{"compound": "1T-PtSe2", "system": "vanadium atom occupying a Pt lattice site, 1 in 9", "method": "HISS", "net spin magnetization integrated over the cell [μB]": 1.979, "max. atomic spin moment ms [μB]": 1.902}
{"compound": "BaSrNiMoO6", "space_group": "F-43m", "system": "Al atom occupying a Ni lattice site, 1 in 4", "method": "r²SCAN", "net spin magnetization integrated over the cell [μB]": 7, "max. atomic spin moment ms [μB]": 1.678}
{"compound": "cuprite (Cu2O)", "system": "As atom occupying a Cu lattice site, 1 in 16", "method": "SCAN+rVV10", "remark": "doubtful: the moment doesn't fit the electron count, so bands are partly filled on this k-mesh", "net spin magnetization integrated over the cell [μB]": 1.852, "max. atomic spin moment ms [μB]": 0.388}
{"compound": "BaYF5", "space_group": "P4/mmm", "system": "neutral Ba vacancy, 28-atom cell", "method": "GGA-PBEsol", "net spin magnetization integrated over the cell [μB]": 2, "max. atomic spin moment ms [μB]": 0.212}
{"compound": "NiAs-type MgTe", "space_group": "P6_3/mmc", "system": "Ge atom occupying a Te lattice site, 1 in 24", "method": "LDA", "net spin magnetization integrated over the cell [μB]": 1.987, "max. atomic spin moment ms [μB]": 0.435}
{"compound": "KICl2", "space_group": "R-3m", "system": "neutral H in an interstitial position, 28-atom cell", "method": "r2SCAN+rVV10", "net spin magnetization integrated over the cell [μB]": 1, "max. atomic spin moment ms [μB]": 0.326}
{"compound": "L10 MnAl", "system": "Ge atom occupying an Al lattice site, 1 in 16", "method": "r2SCAN+rVV10", "remark": "doubtful", "net spin magnetization integrated over the cell [μB]": 43.28}
{"compound": "SrSiO3", "space_group": "Pm-3m", "system": "Ir substituting for Si, 25% Ir", "method": "TASK", "net spin magnetization integrated over the cell [μB]": 0.997, "max. atomic spin moment ms [μB]": 0.526}
{"compound": "Cu2ZnSiSe2Te2", "space_group": "C2", "system": "In atom occupying a Zn lattice site, 25% In", "method": "r²SCAN", "remark": "doubtful", "net spin magnetization integrated over the cell [μB]": 0.333, "max. atomic spin moment ms [μB]": 0.069}
{"compound": "α-PbO", "system": "Ru atom occupying a Pb lattice site, 1 in 16", "method": "mBEEF", "net spin magnetization integrated over the cell [μB]": 2}
{"compound": "In7GaP2As6", "space_group": "Pmm2", "system": "neutral Ga-on-As antisite (site 2 of 4), 32-atom cell", "method": "r²SCAN", "remark": "doubtful: the moment doesn't fit the electron count, so bands are partly filled on this k-mesh", "net spin magnetization integrated over the cell [μB]": 0.593, "max. atomic spin moment ms [μB]": 0.107}
{"compound": "scheelite-type BaMoO4", "space_group": "I4_1/a", "system": "Lu atom occupying a Mo lattice site, 1 in 4", "method": "TM", "net spin magnetization integrated over the cell [μB]": 3, "max. atomic spin moment ms [μB]": 0.438}